DFT-PBE gives the (010) surface plane of ordered Zr₀.₅Ti₀.₅Si (P2₁/m, No. 11) (3.7 Å thick film) a density of states N(E) averaged over approximately EF ± 0.2 eV of 0.721 states/eV per atom. hybrid DFT (HSE06) predicts that the (112̄0) surface plane of MgZnPI (P3m1, No. 156) (4.3 Å thick film) has a computed Eg of 3.11 eV. DFT-PBEsol predicts that a neutral N vacancy defect (next to 2 In and 4 Sc) in YSc₃InN₅ (Cm, No. 8) (simulation box of 30 atoms) has a computed largest energy gap near the Fermi level of 0.357 eV and a computed energy of the lowest unoccupied state relative to the highest occupied state of 0.000 eV. GFN1-xTB (tight binding) gives ordered Sn₀.₂₅Si₀.₂₅Ge₀.₅ (Cm, No. 8) a G_VRH of 30.56 GPa, a Young's modulus E in the Hill approximation of 80.23 GPa, a νH of 0.313, a Vickers hardness HV from an empirical formula of 4.614 GPa, a longitudinal sound velocity vl (polycrystalline) of 4.833 km/s and an isotropic aggregate VS of 2.522 km/s.